Formula & Case & Method & Remark & Aluminum-27 nuclear quadrupole coupling eQV_zz/h [MHz] & ∫(ρ↑ − ρ↓) dV over the atom's Voronoi cell [electrons] \\
\hline
aluminium nitride & complex formed by Mg on the Al site and Zn on the Al site (Mg_Al–Zn_Al), charge +1, spin 3/2, about C1 symmetry, nucleus: Al with 4 N at 1.87 to 1.91 Å, 1.91 Å from the atom with the most spin & DD-PBE0 on HSE06 geometries & the ground state is unsure & 5.42 & -0.003 \\